{"compound": "low-density amorphous structure of InGaZnO4 at 5.53 grams per cubic centimetre", "system": "O atom (bonded to 3 In and 1 Ga; 2.74 Å from the defect) at an O vacancy (charge 0; the missing O was bonded to 2 In, 1 Ga and 1 Zn; nearest metals Zn at 1.5 Å, Ga at 1.6 Å, In at 2.3 Å, In at 2.6 Å and Zn at 3.8 Å)", "method": "r2SCAN meta-GGA", "remark": "such values missed their lab check; a learned potential made the glass", "¹⁷O quadrupole coupling C_Q (eQV_zz/h) [MHz]": -2.71, "quadrupolar asymmetry parameter ηQ": 0.35}